Computed values

manganese cobalt gallium arsenide Mn4Co8Ga3As in R-3m, #166 | r2SCAN | energy of formation -0.24 eV per atom
Li-Sn compound Li5Sn2 in R-3m, #166 | r2SCAN | states at the Fermi level 0.15 per eV per atom
Ca-La-Y compound CaLa5Y6 in C2/m, #12 | r2SCAN | bulk modulus 30 GPa
Mg3N2 in Ia-3 | r2SCAN | bulk modulus 119 GPa
La-In compound La4In in I4/m, #87 | r2SCAN | interband ε2 (3 eV) 8.7 | interband ε2 (5 eV) 4.3
La-Rh-Al compound La2Rh2Al in C2/c, #15 | r2SCAN | colour CIELAB (L*) 77 | colour CIELAB (a*) 2 | colour CIELAB (b*) -1 | colour CIELAB (C*) 2
Pu3Si2 in P21/c | r2SCAN | mean Bader basin volume (Pu) 23.9 Å³ | mean Bader basin volume (Si) 22.9 Å³
cesium nickel oxide Cs8Ni3O8 in C2/m, #12 | r²SCAN+U+rVV10 | energy above hull 19 meV/atom | density 4.65 g/cm³
Mg2SnN in P63/mmc | r2SCAN (remark: metallic, and in good metals electrons carry most of the heat) | bulk over shear modulus 2.64 | longitudinal sound speed 4.97 km/s | transverse sound speed 2.49 km/s | mean sound speed 2.80 km/s | Debye temperature 324 K | minimum lattice thermal conductivity 0.84 W/(m K)
W-Fe-Ni compound WFeNi2 in I-4m2, #119 | r2SCAN | reflectance (450 nm) 60 % | reflectance (550 nm) 60 % | reflectance (633 nm) 55 % | reflectance (650 nm) 55 %
neodymium cobalt platinum oxide Nd2CoPtO6 in P21/c, #14 | r²SCAN+U shifted to the HSE06 gap | refractive index at long wavelengths 2.32 | electronic permittivity 5.36 | refractive index at 589 nm 2.41 | birefringence at long wavelengths 0.042 | birefringence at 589 nm 0.048 | Abbe number 18
yttrium gallium oxide Y4Ga2O in I4/mmm, #139 | r2SCAN | unscreened plasma energy of free electrons 1.63 eV | least unscreened plasma energy over polarisations 1.46 eV | lowest plasmon 12.87 eV | sunlight absorbed by an opaque piece 48 % | daylight through a 10 nm film 35 % | width of hyperbolic range 0.00 eV
Mg-Ir-Cu compound Mg6IrCu5 in Cmmm, #65, 193Ir Mössbauer effect | r2SCAN | isomer shift against Ir metal (Ir) 0.34 mm/s
Cu4SiP10 in R3m, #160 | r2SCAN | mean Bader basin volume (Cu) 13.8 Å³ | mean Bader basin volume (Si) 15.4 Å³ | mean Bader basin volume (P) 17.9 Å³
Hf-Cu-Ga compound Hf3Cu4Ga2 in P-62m, #189 | r2SCAN | nearest neighbours (Cu–Cu) 2.48 Å | nearest neighbours (Cu–Ga) 2.50 Å | nearest neighbours (Hf–Cu) 2.60 Å
Zr2Te2Se in P-3m1 | r²SCAN+rVV10 | colour CIELAB (L*) 71 | colour CIELAB (a*) 4 | colour CIELAB (b*) 0.00 | colour CIELAB (C*) 4
Bi14O16(SO2)(SO4)4 in C2, #5 | r²SCAN shifted to the HSE06 gap | refractive index at 589 nm (at 7° from a) 2.23 | refractive index at 589 nm (along b) 2.30 | refractive index at 589 nm (nearly perpendicular to the ab plane) 2.37
Y-Fe-Co-Ni compound Y3FeCo6Ni2 in R-3m, #166 | r2SCAN | electrons per atom (filled shells, Y 4d) 2.4 | band centre from the Fermi level (filled shells, Y 4d) -2.52 eV | electrons per atom (filled shells, Fe 3d) 6.7 | band centre from the Fermi level (filled shells, Fe 3d) -3.02 eV | electrons per atom (filled shells, Co 3d) 7.8 | band centre from the Fermi level (filled shells, Co 3d) -2.52 eV
cesium yttrium mercury iodide CsYHgI6 in C2, #5 | r²SCAN+rVV10 | calculated least direct gap with spin-orbit coupling 2.03 eV
Zr-Al-Sn compound Zr5AlSn3 in P63/mcm, #193 | r2SCAN | states at the Fermi level 0.64 per eV per atom
Hf-Zr-Au compound Hf3ZrAu2 in P4mm, #99 | r2SCAN | colour CIELAB (L*) 77 | colour CIELAB (a*) 1 | colour CIELAB (b*) 0.00 | colour CIELAB (C*) 1
La2Pt4Ga3As in P-4m2 | r2SCAN | states at the Fermi level per eV per atom of its element (As 4p) 0.18
Ti-Nb-Sn compound TiNb4Sn in Cmmm, #65 | r2SCAN | elastic constant (C11) 215 GPa | elastic constant (C12) 126 GPa | elastic constant (C13) 131 GPa | elastic constant (C22) 248 GPa | elastic constant (C23) 107 GPa | elastic constant (C33) 217 GPa
lithium zirconium phosphide LiZrP in I4/mmm, #139 | r2SCAN | field gradient Vzz (Li) -0.11 ×10²¹ V/m² | field gradient's asymmetry (Li) 0.96 | quadrupole coupling size (Li) 0.105 MHz | highest NQR line (Li) 0.060 MHz | field gradient Vzz (Zr) 1.53 ×10²¹ V/m² | field gradient's asymmetry (Zr) 0.00